First-principles data

Task: estimate the r2SCAN+rVV10 result for the reaction Ge-H* + Hf(NMe2)4 → Ge-Hf(NMe2)3* + HNMe2 (Hf(NMe2)4 = tetrakis(dimethylamido)hafnium) on Si0.5Ge0.5(100) with Si–Ge dimers each carrying OH on the Si and H on the Ge, the OH alternating sides along the row (1.22 nm² supercell) (remark: one random arrangement of the alloy).
Answer: H–N separation at the saddle point for the bond that forms 1.41 Å, Hf–Ge separation at the saddle point for the bond that forms 4.27 Å, dTS(Ge–H) of the bond cleaved in the reaction 1.80 Å and lower bound on the imaginary frequency of the transition state 874 cm^-1

Q: What does r2SCAN+rVV10 give for the reaction Mo(NMe2)3* + H2 → MoH(NMe2)2* + HNMe2 on amorphous HfO2 substrate (OH density 6.7/nm²) after the tetrakis(dimethylamino)molybdenum precursor chemisorbs on O-H* and loses one ligand as dimethylamine to leave O-Mo(NMe2)3* (1.19 nm² supercell) (remark: one patch of a glass that a learned potential made; the precursor's own reaction is doubtful)?
A: The H–N separation at the saddle point for the bond that forms is 1.39 Å, the Mo–H separation at the saddle point for the bond that forms is 1.96 Å, the H-H distance at the transition state, for a bond that the reaction breaks is 1.01 Å, the dTS(Mo–N) of the bond cleaved in the reaction is 2.14 Å, the lower bound on the imaginary frequency of the transition state is 1184 cm^-1 and the zero-point vibrational energy (ZPVE) correction to the transition-state energy vs separated reactants is 0.12 eV.

Q: What does r2SCAN+rVV10 give for the reaction O-H* + HfCp(NMe2)3 → O-Hf(C5H5)(NMe2)2* + HNMe2 (HfCp(NMe2)3 = (cyclopentadienyl)tris(dimethylamido)hafnium) on alpha-cristobalite SiO2(101) with 4.9 surface hydroxyls per nm² present as single silanols (1.63 nm² supercell)?
A: The H–N separation at the saddle point for the bond that forms is 1.30 Å, the Hf–O separation at the saddle point for the bond that forms is 3.53 Å, the dTS(O–H) of the bond cleaved in the reaction is 1.20 Å, the dTS(Hf–N) of the bond cleaved in the reaction is 2.16 Å, the lower bound on the imaginary frequency of the transition state is 549 cm^-1 and the zero-point vibrational energy (ZPVE) correction to the transition-state energy vs separated reactants is -0.02 eV.

Q: What does r2SCAN+rVV10 give for the reaction MoO2(acac)2 → C10H13MoO6* + H* (by C-H scission, with the H going to the surface's N; MoO2(acac)2 = bis(acetylacetonato)dioxomolybdenum) on TiN(100) (clean surface) (1.78 nm² supercell) (remark: crowded by its periodic images)?
A: The H–N separation at the saddle point for the bond that forms is 1.28 Å, the dTS(C–H) of the bond cleaved in the reaction is 1.46 Å and the lower bound on the imaginary frequency of the transition state is 1341 cm^-1.